Task: estimate the PBEsol result for BiAuAs [P3m1].
Answer: bulk modulus 76 GPa

Task: estimate the HSE06 result for AuMoTi2 [Fm-3m].
Answer: bulk modulus 185 GPa

Task: estimate the MACE-MPA-0 (machine-learned potential) result for Ti2Bi5Se12 [C2/m].
Answer: bulk modulus 45 GPa

Q: What does PET-MAD-S 1.6 (machine-learned potential) give for Ga4Ta3HfSb4 [I4mm]?
A: The bulk modulus is 105 GPa.

Task: estimate the PET-MAD-S 1.6 (machine-learned potential) result for PtRbH2 [Cmcm].
Answer: bulk modulus 23 GPa

Q: What does rVV10 give for ZnN2F2 [C2/m]?
A: The bulk modulus is 27 GPa.

Q: What does SevenNet-0 (machine-learned potential) give for Ir2ZnGe [P4/mmm]?
A: The bulk modulus is 181 GPa.

Q: What does PBEsol give for OsY [P63/mmc]?
A: The bulk modulus is 124 GPa.

Task: estimate the PBEsol result for Fr4Na4TeSe3 [I4mm].
Answer: bulk modulus 18 GPa

Q: What does PET-OMat-S (machine-learned potential) give for WNb2CN2 [Amm2]?
A: The bulk modulus is 326 GPa.

Task: estimate the PBEsol result for cubic perovskite barium metasilicate.
Answer: bulk modulus 201 GPa

Task: estimate the Stillinger-Weber (force field) result for ordered Cd0.8Zn0.2S0.6Te0.4 [R3m].
Answer: bulk modulus 61 GPa

Q: What does PBEsol give for Ag4CaSb2 [R-3m]?
A: The bulk modulus is 65 GPa.

Q: What does PET-MAD-S 1.6+D3(BJ) (machine-learned potential) give for ordered CuIn0.5Al0.5Te2 [I-4]?
A: The bulk modulus is 52 GPa.

Q: What does HSE06 give for RuHf2N3 [Immm]?
A: The bulk modulus is 286 GPa.

Q: What does PET-OMAD-S (machine-learned potential) give for LaV2Si2C [P4/mmm]?
A: The bulk modulus is 143 GPa.

Q: What does PBEsol give for PdCu4Au [F-43m]?
A: The bulk modulus is 173 GPa.

Task: estimate the SevenNet-l3i5 (machine-learned potential) result for K2ZrF6 [P-31m].
Answer: bulk modulus 30 GPa

Task: estimate the r2SCAN result for RhCo3Si8 [Pm-3m].
Answer: bulk modulus 197 GPa

Q: What does PBEsol give for SnTa5 [Cmmm]?
A: The bulk modulus is 196 GPa.

Q: What does PBEsol give for AlCuRu2 [P4/mmm]?
A: The bulk modulus is 233 GPa.

Task: estimate the PET-OMat-S (machine-learned potential) result for BaAl2Si2 [P-3m1].
Answer: bulk modulus 51 GPa

Q: What does PET-MAD-S 1.6 (machine-learned potential) give for AgCuMo5Ti [Pmm2]?
A: The bulk modulus is 193 GPa.

Task: estimate the PBEsol result for LaNiAgGa [R3m].
Answer: bulk modulus 84 GPa

Task: estimate the PBEsol result for Ge3STe2 [Cm].
Answer: bulk modulus 44 GPa

Q: What does SevenNet-0 (machine-learned potential) give for NbTiC [Cm] (remark: doubtful: the cell is unstable against strain in DFT)?
A: The bulk modulus is 170 GPa.

Task: estimate the PET-MAD-S 1.6 (machine-learned potential) result for Mg2RaTeS2 [Immm].
Answer: bulk modulus 46 GPa

Q: What does PET-OMat-S (machine-learned potential) give for NiHfSi2 [Pmn21]?
A: The bulk modulus is 146 GPa.

Task: estimate the PBEsol result for Al2Ti6C [Fm-3m].
Answer: bulk modulus 135 GPa

Q: What does MACE-MPA-0 (machine-learned potential) give for ordered In0.4Ga0.6P0.6Sb0.4 [R3m]?
A: The bulk modulus is 54 GPa.

Q: What does r2SCAN give for silicon ditelluride [I-42d]?
A: The bulk modulus is 18 GPa.

Q: What does PBEsol give for Ni9FeV2 [Immm]?
A: The bulk modulus is 234 GPa.